Within PET-OMat-S (machine-learned potential), Mn6Se4TeS [Cm] is found to have a ΔHf of -0.34 eV per atom.

delafossite AlCuO2 [R-3m, No. 166] was studied in DFT-HSE06, where its calculated bandgap energy equals 3.52 eV.

AlBa2NbO6 [Fm-3m, No. 225] was studied in Hartree-Fock, where its average volume per atom equals 12.8 A^3/atom.

AgInSeTe2Zn [P1, No. 1] was studied in DFT-HSE06 (remark: doubtful: it includes the strain energy of another functional's geometry), where its mixing energy relative to AgZnInTe3 and AgZnInSe3 in the Cm structure equals 6.844 meV/atom.

Within DFT-HSE06, Nb8Tl [Fmmm, No. 69] is found to have a DOS near EF (about ±0.2 eV) of 0.719 states/eV per atom.

HfSe3TeZr [P3m1, No. 156] (-1% biaxial strain in the (0001) plane) was studied in r2SCAN+rVV10, where its DOS near EF (about ±0.2 eV) equals 0.158 states/eV per atom, its strain energy Es equals 2.249 meV/atom and its mean biaxial stress (tension positive) equals -1.286 GPa.

As3In6NP2 [P3m1, No. 156] (-1% biaxial strain in the (0001) plane) was studied in PET-OMAD-S (machine-learned potential) (remark: without LO-TO splitting), where its maximum zone-center phonon frequency (no LO-TO splitting) equals 501 cm⁻¹.

Within r2SCAN+rVV10, HfSn2Te6 [C2/m, No. 12] is found to have an incompressibility of 26 GPa.

Bi2KLiMg2 [P4mm, No. 99] was studied in GW (G0W0 from r2SCAN), where its calculated bandgap energy equals 1.13 eV.

HfS3Se5Ti3 [Pm, No. 6] was studied in r2SCAN+D3(BJ), where its mass density equals 5.186 g/cm3, its average nearest-neighbor distance ⟨dNN⟩ equals 2.488 Å, its a-axis lattice constant equals 6.138 Å, its lattice parameter b equals 3.546 Å, its c-axis length equals 11.96 Å and its β (conventional cell) equals 90.10 deg.

Within DFT-r2SCAN, Rh2Ru [Immm, No. 71] is found to have a ΔHf of 0.01 eV per atom.

Within DFT (LDA), CaY2Al9 [R-3m] is found to have a ΔHf of -0.36 eV per atom.

Cu3Mg2Sc2 [R-3m, No. 166] was studied in DFT (LDA) (remark: doubtful: it includes the strain energy of another functional's geometry), where its ΔHf equals -0.14 eV per atom.

Within DFT-r2SCAN, CdSnTe2 [R-3m, No. 166] (on the lattice of MgSnTe2) is found to have a room-temperature resistivity of 107.8 μΩ·cm.

Cs2GeF2Cl4 [I4/mmm] was studied in DFT-PBEsol, where its average volume per atom equals 27.6 A^3/atom.

Within PET-OMAD-S (machine-learned potential), InGa2P2Sb [Imm2] (-2.25% uniaxial strain along [010]) is found to have an average volume per atom of 24.1 A^3/atom.

Sr2Zn [I4/mmm, No. 139] was studied in DFT-r2SCAN, where its room-temperature resistivity equals 22.1 μΩ·cm.

Ba10CaLa [I4/mmm] (-1% biaxial strain in the (100) plane) was studied in DFT-HSE06, where its average volume per atom equals 61.6 A^3/atom.

Within DFT-HSE06, Br2Cs2K2O [I4/mmm, No. 139] is found to have an average volume per atom of 36.7 A^3/atom.

Within PBE0, MgSnS2 [P63mc] is found to have a calculated bandgap energy of 2.31 eV.

Within DFT-r2SCAN, Al2MgPdPt2Zr3 [Amm2, No. 38] (remark: doubtful: the k-mesh, or the interpolation on it, may be too coarse) is found to have an a-axis lattice constant of 3.541 Å, a lattice parameter b of 12.62 Å and a c-axis length of 7.283 Å.

Within MACE-MPA-0 (machine-learned potential), Au2SbSn [Pm, No. 6] is found to have a G_Hill of 16.77 GPa, a Young's modulus E in the Hill approximation of 46.41 GPa, a VRH Poisson's ratio of 0.384, a vL (polycrystal) of 2.791 km s⁻¹, an isotropic aggregate VS of 1.211 km s⁻¹ and a θD from elastic constants of 143.1 K.

MoNbSi4 [C2/m, No. 12] was studied in DFT-r2SCAN, where its mass density equals 5.959 g/cm3, its average nearest-neighbor distance ⟨dNN⟩ equals 2.631 Å, its a-axis lattice constant equals 8.628 Å, its lattice parameter b equals 3.229 Å, its c-axis length equals 6.498 Å and its β (conventional cell) equals 112.0 deg.

Within BLYP, Co2MnZn4 [R-3m, No. 166] is found to have a DOS near EF (about ±0.2 eV) of 0.554 states/eV per atom, a spin polarisation near the Fermi level of -1.09 % and a maximum spin magnetic moment on a single atom of 3.033 μ_B.

Within LAK, C5Zr6 [C2/m, No. 12] (on the lattice of Ti6C5) is found to have a DOS near EF (about ±0.4 eV) of 0.202 states/eV per atom.

CoCu2 [P-62m, No. 189] (on the lattice of CoAl2) was studied in DFT-r2SCAN, where its calculated bandgap energy equals 0.00 eV.

Within GFN1-xTB (tight binding), TaTi3C2N2 [P4/mmm] is found to have an average volume per atom of 8.9 A^3/atom.

BeHg2Te3 [Cmc2_1, No. 36] was studied in r2SCAN+D3(BJ)-ATM, where its ΔHf equals -0.25 eV per atom.

Within r2SCAN+D3(BJ), Al3La3RhSn2 [P-62m, No. 189] is found to have an average volume per atom of 24.4 A^3/atom.

HfTiNi2Si8 [P2/m] was studied in DFT (LDA), where its average volume per atom equals 14.6 A^3/atom.

PdNi2Ge4 [R-3m] was studied in MACE-MPA-0 (machine-learned potential), where its ΔHf equals -0.27 eV per atom.

Within LAK, CaLuS2 [P4/mmm, No. 123] is found to have a ΔHf of -2.17 eV per atom.